Calculated properties

## C10H5IO3 (P-1, no. 2)
r2SCAN+rVV10 results
formation energy: -0.17 eV atom⁻¹

## RbNp3O9 (Pm, no. 6)
r²SCAN results
formation energy: -2.99 eV atom⁻¹

## Sn(HF2)F3 (C2/c, no. 15)
r2SCAN+rVV10 results
formation energy: -2.34 eV atom⁻¹

## Sr2Pt4ZnSn3 (P-4m2)
r²SCAN results
formation energy: -0.82 eV atom⁻¹

## SrNiZn2 (R-3m, no. 166)
r²SCAN results
formation energy: -0.23 eV atom⁻¹

## TiPt2Cu2 (C2/m)
r²SCAN results
formation energy: -0.57 eV atom⁻¹

## V6IrSi (Pm-3, no. 200)
r²SCAN results
formation energy: -0.52 eV atom⁻¹

## Li2SrPuCl8 (P2/m, no. 10)
r2SCAN+rVV10 results
formation energy: -2.27 eV atom⁻¹

## Na2YWO4(PO4) (Ibca, no. 73)
r²SCAN results
formation energy: -2.76 eV atom⁻¹

## Rb4PbP2Se8 (Ibam, no. 72)
r2SCAN+rVV10 results
formation energy: -0.89 eV atom⁻¹

## Hf4Bi3 (I-43d, no. 220)
r²SCAN results
formation energy: -0.11 eV atom⁻¹

## Cs3NaPb4 (Cmcm, no. 63)
r²SCAN results
formation energy: -0.40 eV atom⁻¹